Calculated properties

| compound | case | theory | remark | result |
|---|---|---|---|---|
| initially bare wurtzite ZnO(10-10), after adsorbing 1.5 H per nm² | reaction 1/2 H2(g) → H(surface), 1.34 nm² cell | HSE06//r2SCAN+rVV10 | not checked against measurements | mean differential reaction energy over the range from zero to this coverage -0.29 eV |
| the reaction H2* → 2 H* on Ru(0001) precovered with 5.9 C2H5 per nm² | 1.02 nm² cell | r2SCAN+rVV10//rev-vdW-DF2 | the same calculation in rev-vdW-DF2 missed its lab check on clean surfaces' barriers; getting through the layer probably has a higher barrier; no saddle, as the path falls straight to the products; the top lies below the separated reactants or products | peak energy of the proposed pathway relative to the adsorbed products at infinite separation 1.15 eV; highest energy on the proposed pathway, relative to the vapor-phase reactant -0.25 eV |
| Cu (copper) | migration of the In_Cu–V_Cu pair, path: the lowest for long-range travel | RPBE | - | diffusion energy barrier 0.73 eV |
| single Mo adatom on Co(0001) with both in-plane lattice constants reduced by 3% | - | r2SCAN+rVV10 | not checked against measurements | ΔE_hop, easy direction 0.169 eV |